indium phosphide (InP), (110) slab, t_film = 16.9 Å
functional: PET-OMat-S (machine-learned potential)
surface energy γ: 0.58 J/m2
lab value: surface energy 0.86 J/m² (single crystal, (110) face, indentation bend fracture)

TiO2(B) (C2/m), (001) surface, 12.5 Å film
functional: PBEsol
surface energy γ: 0.56 J/m2
lab value: TiO2 (rutile, P42/mnm): mean surface energy 2.2 J/m² (calorimetry)

Si3CGe2 (P3m1), (11-20) slab, t_film = 7.3 Å
functional: LDA
remark: doubtful: it includes the strain energy of another functional's geometry
surface energy γ: 0.88 J/m2

MnSiSb2 (P3m1), (11-20) surface, 8.1 Å film
functional: PBEsol
surface energy γ: 0.27 J/m2